DFT results

| Formula | Space group | System | Method | Remark | Result |
|---|---|---|---|---|---|
| rhombohedral ordered In$_{0.4}$Al$_{0.6}$N | No. 166 | +2% uniaxial deformation along [11-20] | AM05 | - | calculated smallest valence-to-conduction band gap at the same k-point 2.355 eV |
| SrRuRhSi2 | I-4m2 | - | HSE06 | doubtful: it includes the strain energy of another functional's geometry | E$_f$ -0.95 eV/atom |